Computed values

crystal & system & theory & remark & ²H C_Q [MHz] & EFG asymmetry parameter η \\
\hline
amorphous form of InGaZnO4 & H atom (neighbours In at 1.80 Å (which has 4 O), In at 2.17 Å (5 O); nearest O at 2.48 and 2.69 Å) at interstitial H (charge -1; as H on metal; nearest metals In at 1.8 Å, In at 2.2 Å, Zn at 2.4 Å, Ga at 3.1 Å and Ga at 3.3 Å) & r2SCAN & such values missed their lab check, which had only other elements; a learned potential made the glass; usually not the lowest form at this charge; includes a lasting rearrangement of the glass & 0.056 & 0.09 \\